DFT results

Calculations on an ordered monolayer of the amine C8H19N (R-NH2 → RNH2*, R = octyl) on pristine (100) facet of Cu (2-molecule cell, 4.51 molecules/nm²) with BEEF-vdW on rev-vdW-DF2 geometries (remark: not checked against measurements; not every molecule is bonded to the surface) yield a reaction energy per molecule relative to the uncoated surface and gas-phase molecules (negative = favorable) of -0.99 eV.